DFT results

BaCuSn3 (space group I4mm), biaxial ε∥ = +0.5%, (100) plane by DFT (r2SCAN) -> mean density of states in a window of roughly ±0.2 eV centred on EF 0.241 states/eV per atom, strain energy per atom 0.324 meV atom⁻¹, average in-plane stress (tensile positive) 0.335 GPa
Ta2NbIr (space group P4/mmm) by DFT (r2SCAN) -> mean density of states in a window of roughly ±0.2 eV centred on EF 0.633 states/eV per atom, Fermi velocity averaged over the Fermi surface 4.536 10⁵ m/s
Cu2ZrP2 (space group P-3m1) by DFT (LDA) -> mean density of states in a window of roughly ±0.2 eV centred on EF 0.147 states/eV per atom
3R-NbSe2 by BEEF-vdW -> mean density of states in a window of roughly ±0.2 eV centred on EF 0.967 states/eV per atom, Fermi velocity averaged over the Fermi surface 2.155 10⁵ m/s
ErSF (space group P4/nmm) by DFT (r2SCAN) (remark: not the ground state) -> mean density of states in a window of roughly ±0.2 eV centred on EF 1.723 states/eV per atom, degree of spin polarisation around EF -91.78 %, maximum local spin moment 2.851 Bohr magnetons
TaRe3 (space group P4/nmm) by DFT (r2SCAN) -> mean density of states in a window of roughly ±0.2 eV centred on EF 0.690 states/eV per atom
LaMnAs (space group P4/nmm) by BEEF-vdW -> mean density of states in a window of roughly ±0.2 eV centred on EF 0.719 states/eV per atom, degree of spin polarisation around EF 0.08 %, maximum local spin moment 1.987 Bohr magnetons
NiIn2 (space group Fm-3m), biaxial ε∥ = +2%, (001) plane by vdW-DF3-opt1 -> mean density of states in a window of roughly ±0.2 eV centred on EF 0.447 states/eV per atom, Fermi velocity averaged over the Fermi surface 9.578 10⁵ m/s, strain energy per atom 7.620 meV atom⁻¹, average in-plane stress (tensile positive) 3.028 GPa
ScSbFe2O6 (space group R3) by DFT (LDA) (remark: not the ground state) -> mean density of states in a window of roughly ±0.2 eV centred on EF 0.659 states/eV per atom, degree of spin polarisation around EF -99.94 %, maximum local spin moment 3.761 Bohr magnetons
MgTaCu2 (space group Fm-3m) by DFT (PBEsol) -> mean density of states in a window of roughly ±0.2 eV centred on EF 0.487 states/eV per atom, Fermi velocity averaged over the Fermi surface 4.846 10⁵ m/s, Hill shear modulus 64.45 GPa, Hill-averaged Young's modulus 168.1 GPa, elastic constant C11 191.1 GPa, elastic constant C12 118.8 GPa
Ti3Pt2Au (space group P4/mmm), on the lattice of Sc3Pt2Au by OFR2 -> mean density of states in a window of roughly ±0.2 eV centred on EF 1.226 states/eV per atom, degree of spin polarisation around EF 38.90 %, maximum local spin moment 0.828 Bohr magnetons
Pt5InAl4 (space group P4/mmm) by hybrid DFT (HSE06) -> mean density of states in a window of roughly ±0.2 eV centred on EF 0.218 states/eV per atom
LiCu3 (space group Pmm2), at the lattice parameters of PdCu3 by DFT (PBEsol) -> mean density of states in a window of roughly ±0.2 eV centred on EF 0.315 states/eV per atom, free-carrier plasma energy averaged over all directions 7.175 eV, orientationally averaged ρλ figure of merit 8.682 10⁻¹⁶ Ω m²
Ca2VO4 (space group I4/mmm), at the lattice parameters of Sr2VO4 by TPSS -> mean density of states in a window of roughly ±0.2 eV centred on EF 0.306 states/eV per atom, degree of spin polarisation around EF 88.68 %, maximum local spin moment 0.908 Bohr magnetons
TaPt (space group P4/mmm) by hybrid DFT (HSE06) -> mean density of states in a window of roughly ±0.2 eV centred on EF 0.396 states/eV per atom, Fermi velocity averaged over the Fermi surface 7.869 10⁵ m/s
Sn3Ge4C (space group P3m1), pressurized to 6 GPa by AM05 -> mean density of states in a window of roughly ±0.2 eV centred on EF 0.134 states/eV per atom